Calculated properties

| Compound | Symmetry | Theory | Near-Fermi-level density of states (DOS, window half-width ≈ 0.4 eV) [states/eV per atom] |
|---|---|---|---|
| HfZr3Au6In6 | Fmm2, orthorhombic | DFT-PBE | 0.639 |
| Mg6GaSb | Pmm2, orthorhombic | DFT-r2SCAN | 0.408 |